Calculated properties

An O atom (neighbours Ga at 1.86 Å (which has 5 O), Zn at 1.87 Å (4 O), Zn at 1.91 Å (4 O); 2.98 Å from the defect) at an O vacancy (charge +2; the missing O was bonded to 1 Ga and 3 Zn; nearest metals Zn at 1.7 Å, Ga at 2.3 Å, Ga at 2.6 Å, Zn at 2.8 Å and Zn at 2.8 Å) in amorphous In-Ga-Zn oxide (In:Ga:Zn = 1:3:6) (1 eV broadening, energy scale calibrated to ZnO's measured peak) was studied in LAK with a full core hole on r2SCAN geometries (remark: such values missed their lab check; a learned potential made the glass; includes a lasting rearrangement of the glass), where its O K-edge absorption onset at a cross section of 0.25 Mb equals 531.74 eV, its center of gravity of the O K-edge absorption from 528 to 548 eV equals 538.94 eV, its O K-edge XAS peak position (1st of 2 peaks) equals 534.6 eV and its energy of the 2nd of 2 peaks in the O K-edge XANES equals 541.2 eV.

the first activated complex in the rupture of the Si-O bond of the SiO2 model cluster Si(OSiH3)(OH)2-OSiH3 by the F⁻ anion in aqueous medium (6 further explicit waters, etchant at 1 mol/L, associative path; at this point: Si-F forms) was studied in ωB97M-V/SMD//B3LYP-D4, where its WBI(Si–O_leaving) equals 0.64, its partial charge on the central Si from IAO population analysis equals 1.89 e, its IAO atomic charge on the departing O atom equals -1.03 e and its bond order (Wiberg) of the nascent Si–F bond equals 0.22.

Within ωB97M-V//ωB97X-D3(BJ), the gas-phase protolysis Pt(CH3)3Cp + PH3 → Pt(CH3)2(PH2)Cp + CH4 (remark: this method missed its lab check on activation energies) is found to have an enthalpy of activation at 298 K (singlet pathway, from separated reactants) of 175.8 kJ mol⁻¹.

The point defect Co_i in 2H-molybdenum ditelluride (in the growth that favours it most, with chemical potentials relative to the elements of 0 eV for Co) was studied in r2SCAN+rVV10 with HSE06 band edges (remark: a lower state may be missing; the defect may not keep this charge in a larger cell; not checked against measurements), where its formation energy (charge +2, Fermi level at VBM) equals 1.28 eV.

Within RPBE on r2SCAN geometries, substitutional phosphorus on an zirconium site in a-Ru50Zr50 (mean over sites) (remark: not checked against measurements; a learned potential made the glass; only 1 site gave a value; sites were chosen for an easy hop of the host's atom) is found to have a vacancy exchange barrier with a neighboring Zr vacancy of 0.14 eV.

Within B3LYP-D4/C-PCM with no outer waters, [Rh(C6H5N3)(OH)(H2O)4]²⁺(aq) (octahedral, singlet, ligand bound by 1 ring N, protonated at ring N; ligand, in any protonation state: benzotriazole) is found to have a maximum harmonic vibrational wavenumber of 3782 cm^-1.

The point defect Ru_Al in rhombohedral LAO was studied in DD-RSH-CAM, where its no-phonon line energy for electron trapping by the defect in charge state +1 equals 3.22 eV, its structural relaxation energy after a defect of charge +1 captures an electron equals 1.00 eV, its mean phonon energy of the q → q − 1 electron-capture transition with q = +1 equals 87 meV, its Huang–Rhys factor S (lower bound, electron capture, q = +1) equals 11.6, its classical barrier for electron capture by multiphonon emission at a center of charge +1 equals 1.23 eV and its luminescence peak if a centre of charge +1 captures an electron radiatively equals 2.22 eV.

An O atom (in C2H7O3Si; bonded to H and O; accepting an H bond from O, donating an H bond to O) of the adsorbed product of the step O-SiHMe2* + O3 → O-SiMe2(OOOH)* (earlier: SiH2Me2 binds at O-H and loses H as H2) on α-cristobalite SiO2(101) with 4.9 single silanols per nm² (coverage 0.61 per nm²) was studied in HSE06 ΔSCF on r2SCAN+rVV10 geometries (remark: its lab check passed, but had no case like this; the product may have lower forms; less sure, as electrons probably drifted into a level that the hole pulls down), where its O 1s BE (vs. E_vac of the adsorbate-free surface, one-point calibration to experiment) equals 539.46 eV and its O 1s core-level shift with respect to the substrate line equals 1.51 eV.

An O atom (bonded to C and Si, and to Hf of the surface; one of 3 alike) of intact adsorbed Si(OEt)4 on HfO2(-111) (monoclinic, clean surface) (coverage 0.76 per nm²) was studied in HSE06 ΔSCF on r2SCAN+rVV10 geometries (remark: its lab check passed, but had no case like this), where its O 1s BE (vs. E_vac of the adsorbate-free surface, one-point calibration to experiment) equals 537.82 eV and its O 1s core-level shift with respect to the substrate line equals 2.33 eV.

Within ωB97M-V/SMD//B3LYP-D4 with no outer waters, the aqueous conversion of [Sr(C2O4)(OH)(H2O)5]⁻ (distorted dodecahedral, singlet, ligand bound by 2 carboxyl O) to [Sr(C2O4)(OH)(H2O)4]⁻ (capped trigonal prismatic, singlet, ligand bound by 2 carboxyl O) (balanced by liquid water; ligand, in any protonation state: oxalate) (remark: not checked against measurements) is found to have a standard free energy change ΔG° at 25 °C of 3.6 kJ mol⁻¹.

Within r2SCAN+rVV10, wurtzite-type GaN with magnesium substituted on 4.17% and tin on 4.17% of the cation sites (stress-free, one quasi-random Ga44Mg2Sn2N48 cell, uniform polarization reversal through the layered hexagonal structure) (remark: not checked against measurements) is found to have a ferroelectric switching barrier of 450.3 meV per formula unit, a reaction energy of polarization switching, E_final − E_initial, without dopant rearrangement of 0.8 meV per formula unit and a c-axis spontaneous polarization, half the polarization change on switching of 132.1 μC/cm2.

Within ωB97M-V//ωB97X-D3(BJ), the encounter complex in the gas-phase protolytic reaction of MoCl5 with CH3CH2OH yielding Mo(CH3CH2O)Cl4 and HCl (doublet) (remark: not checked against measurements) is found to have an enthalpy minus the summed enthalpies of the isolated reactants, all at 298 K of -74.0 kJ mol⁻¹.

cyclo[CH(SiCl3)CHCHCHCH]* → cyclo[CH(SiCl2)CHCHCHCH]* + Cl* on the Mo/Si-terminated tetragonal MoSi2(110) surface was studied in harmonic transition-state theory on rev-vdW-DF2 (remark: this method missed its lab check on barriers; the barrier may be far too high, as the path may not begin at the reactant's lowest pose; DFT didn't follow the whole path; the saddle is mainly another motion than the bond's breaking), where its log10 of the forward rate constant in s⁻¹ at 200 °C equals 7.8, its log10 of the forward rate constant in s⁻¹ at 300 °C equals 8.5, its log10 of the forward rate constant in s⁻¹ at 400 °C equals 9.1, its lg(k_rev/s⁻¹) at 300 °C, site-normalised, unit coverages equals -5.1 and its log10 of the reactive sticking probability at 300 °C equals 0.0.

Within DD-r2SCAN, the point defect F_i in bixbyite indium(III) oxide (net spin 1 μB at charge 0 and 0 μB at charge -1) (remark: one vibration describes it poorly; from an extrapolated curve; such barriers missed their lab check, and real ones can be far lower) is found to have an activation barrier for capture of an electron at charge 0, Marcus model of 0.03 eV.

A nearest-neighbor H_i–B_In pair in InP (indium phosphide) (charge 0, spin 1/2, about C3v symmetry, nucleus: P with 4 In at 2.55 to 2.56 Å, 4.02 Å from the atom with the most spin, mean of 3 alike) was studied in r2SCAN on HSE06 geometries (remark: this charge is never the stable one), where its atomic spin population (Voronoi partitioning) equals 0.025 electrons.

Within DFT (r2SCAN), a Ga atom (bonded to 6 O; 3.91 Å from the defect) at an O vacancy (charge +2; the missing O was bonded to 3 Ga; nearest metals Ga at 1.6 Å, Ga at 2.1 Å, Ga at 2.2 Å, Ga at 3.1 Å and Ga at 3.3 Å) in amorphous Ga2O3 (remark: such values missed their lab check; a learned potential made the glass; includes a lasting rearrangement of the glass) is found to have a ⁷¹Ga quadrupole coupling C_Q (eQV_zz/h) of -11.3 MHz and an electric field gradient asymmetry parameter of 0.69.

Within r2SCAN+rVV10, Ru at the coincidence interface of Rh(111) with two sheets of graphene (most stable site, one solute atom per 0.81 nm², matched at 13:16 surface cells, rotated by 13.9°, graphene strained by -1.6% and -1.6%) (remark: an idealized interface, with no sites tried inside the graphene) is found to have a solute-to-nearest-Rh distance for the Ru solute of 2.61 Å, a Ru solute charge from Bader analysis of 0.30 e, an atomic magnetic moment of the Ru solute, Hirshfeld partitioning of 0.00 μB and a V_Vor(Ru solute) of 13.2 Å³.

The band of the Si-H stretch of SiH bonded to three Si (4 modes per cell) at the reacting site after the step BCl3(g) → BCl2* + Cl* (at two bonded surface atoms (bare Si and bare Si)) on otherwise H-covered Si(110) (1.3 nm² cell) was studied in rev-vdW-DF2 (remark: not checked against measurements; the product may have lower forms), where its out-of-plane IR intensity per cell equals 17 km/mol.

Within HSE06 on r2SCAN geometries, a Ga atom (bonded to 6 O at 1.90 to 2.21 Å) in a-In-Ga-O (cation ratio In:Ga = 2:1) (defect-free, quenched sample 6) (remark: such values missed their lab check; a learned potential made the glass) is found to have a ⁷¹Ga quadrupole coupling C_Q (eQV_zz/h) of 16.9 MHz.

Y on La's site next to Y on La's site in hexagonal La2O3 (space group P-3m1) (in its lowest form at each charge) was studied in DFT (r2SCAN) (remark: the supercell may bias an open shell's anisotropy; not checked against measurements), where its ∂E^f/∂ε_biax, (001) plane, tensile ε > 0, q = -1, EF = VBM equals 46 meV/%, its lowest slope of formation energy vs. tensile strain among defect orientations, uniaxial stress along [100], charge -1, Fermi level at the valence band maximum equals 4 meV/% and its formation energy change per unit tensile strain under [100] uniaxial stress, highest value over orientations, q = -1, EF at the valence band maximum equals 15 meV/%.

Within harmonic transition-state theory on RPBE//rev-vdW-DF2, the reaction SiH2I2* → SiHI2* + H* on Si-terminated TaSi2(10-12) precovered with 3.9 N(CH3)2 per nm² (1.53 nm² cell) (remark: an adsorbed state may be short-lived; it may split as it lands; the layer rearranges into a higher form than its reference, and a lower one may exist; the barrier may be far too high, as the top wasn't joined to the reactant; no saddle, as the path falls straight to the products; the reactant is unbound in this method, so this means little) is found to have a log10 of the forward rate constant in s⁻¹ at 200 °C of -5.0, a log10 of the forward rate constant in s⁻¹ at 300 °C of -2.0 and a log10 of the forward rate constant in s⁻¹ at 400 °C of 0.1.

Within r2SCAN on r2SCAN+rVV10 geometries, a surface Si atom (bonded to 3 Co and 3 Si, and to Ti of the adsorbate; level with the adsorbate-free surface's top heavy atom) beside intact adsorbed TiBr4 on CoSi2(111) (bare, Si-Co-Si termination) (coverage 0.91 per nm²) (remark: partly dissociated, with a bond stretched by over 18%; at best metastable, as a reacted form is lower) is found to have an initial-state Bader charge of Si (no core hole) of 0.53 e and a Bader atomic charge q(Si) in the core-hole final state, hole charge counted of -0.35 e.

An O atom (bonded to 1 Ga and 3 Zn; 3.79 Å from the defect) at an O vacancy (charge +2; the missing O was bonded to 2 Ga and 2 Zn; nearest metals Zn at 2.1 Å, Ga at 2.5 Å, Ga at 2.6 Å, Ga at 2.6 Å and Zn at 2.7 Å) in a-Ga-Zn-O (cation ratio Ga:Zn = 1:2) was studied in DFT (r2SCAN) (remark: such values missed their lab check; a learned potential made the glass), where its ¹⁷O quadrupolar coupling constant C_Q equals -2.00 MHz and its electric field gradient asymmetry parameter equals 0.52.

A Zn atom (bonded to 4 O; 3.93 Å from the defect) at interstitial H (charge -1; as a hydroxyl; nearest metals Zn at 2.4 Å, Zn at 2.5 Å, Zn at 2.5 Å, Zn at 2.6 Å and Ga at 2.8 Å) in a-Ga-Zn-O (cation ratio Ga:Zn = 1:5) was studied in HSE06 on r2SCAN geometries (remark: such values missed their lab check; a learned potential made the glass; metals trap two of the electrons, and in HSE06 such forms are almost never as stable as charge +1; includes a lasting rearrangement of the glass), where its ⁶⁷Zn C_Q equals -14.2 MHz.

Within detailed balance with unit sticking on rev-vdW-DF2, HfCpCl3 adsorbed on Si-terminated HfSi(210) (axes b < c < a) (remark: this method missed its lab check on binding energies) is found to have a log10(k_des/s⁻¹) at 200 °C of -5.5, a log10(k_des/s⁻¹) at 300 °C of -1.2 and a log10(k_des/s⁻¹) at 400 °C of 1.7.

Within BEEF-vdW on rev-vdW-DF2 geometries, an ordered monolayer of the thiol C12H23F3S (R-SH → RS* + ½ H2, R = 12,12,12-trifluorododecyl) on bare Al(111) (remark: not checked against measurements; a thicker slab binds a little more weakly; a small difference, which magnifies errors) is found to have a ΔE per added molecule (3.63 → 4.15 molecules/nm², ΔE < 0 favorable) of -1.2 eV and a ΔE per added molecule (4.15 → 4.84 molecules/nm², ΔE < 0 favorable) of 0.0 eV.

A nearest-neighbor Vac_Ga–Te_As pair in CuAu-type InGaAs2 (an ordered alloy, in its lowest form at each charge) was studied in DD-r2SCAN (remark: not checked against measurements), where its P_min (q = -2, EF at VBM), lowest principal value of the elastic dipole tensor Pij (P > 0 for expansion) equals -2.5 eV, its second-largest principal value of the elastic dipole tensor Pij at q = -2 with the Fermi level at the valence band edge (positive sign for expansion) equals -2.2 eV and its most positive principal value of the elastic dipole tensor for charge state -2, Fermi level pinned at the VBM (positive for an expansive defect) equals 0.9 eV.

the splitting of Ni(CH2CHCH2)2* into Ni(CH2CHCH2)* and CH2CHCH2* on the silicon-terminated (111) face of NiSi2 already carrying 7.8 adsorbed chlorine atoms per square nanometer (1.15 nm² cell) was studied in r2SCAN+rVV10//rev-vdW-DF2 (remark: the same calculation in rev-vdW-DF2 missed its lab check on clean surfaces' barriers; the surface itself rearranges; the layer rearranges into a higher form than its reference, and a lower one may exist; it binds differently on the clean surface), where its transition-state destabilisation relative to the clean surface, both energies referenced to the gas (positive = less stable) equals 3.45 eV.

Within DFT (r2SCAN), an O atom (bonded to 3 In and 1 Ga; 2.75 Å from the defect) at an O vacancy with one H 2.6 Å away (charge -1; as H on metal; the missing O was bonded to 3 In; the metals nearest to the vacant site are In at 1.9 Å, In at 2.2 Å, In at 2.3 Å, In at 2.9 Å and Zn at 3.2 Å) in a-InGaZnO (In:Ga:Zn = 10:1:1) (remark: not checked against measurements; a learned potential made the glass; it may ionize in a larger cell; metals trap two of the electrons, and in HSE06 such forms are almost never as stable as charge +1; without the cell's charged background, about 0.2 eV higher per unit of positive charge; with the core hole its sign may differ) is found to have a ΔEB(O 1s, initial state) with respect to the pristine-film O average of 0.51 eV and an O 1s binding energy shift in the initial-state approximation, relative to the same atom without the defect of 0.04 eV.

Within DFT (r2SCAN), the point defect Li_Ga in GaAs (gallium arsenide) (charge -2, Td symmetry, atom: the defect's Li, with 4 As as neighbours) is found to have an on-site force constant along the stiffest axis (all other atoms fixed) of 4.91 eV/Å², a self-force constant along the middle principal axis with the rest of the lattice frozen of 4.90 eV/Å² and a smallest eigenvalue of the on-site force-constant matrix with all other atoms held fixed of 4.90 eV/Å².

A nearest-neighbor Si_C–Mg_Si pair in 4H-silicon carbide (4H polytype, charge +3, spin 1/2, on the quasi-cubic site of C and the quasi-cubic site of Si, about Cs symmetry, nucleus: Si with 3 C at 1.83 to 1.91 Å and 1 Mg at 2.37 Å, with the most spin, mean of 2 alike) was studied in r2SCAN on HSE06 geometries, where its atomic spin population (Voronoi partitioning) equals 0.257 electrons.

The point defect Pd_Al in monoclinic Al7BN8 (space group Cm) (an ordered alloy, on the 4b site with 4 N neighbours at a mean 1.90 Å) was studied in hybrid DFT (HSE06), where its photoluminescence linewidth at 300 K for recombination of a conduction-band electron with the defect in charge state 0 equals 0.60 eV.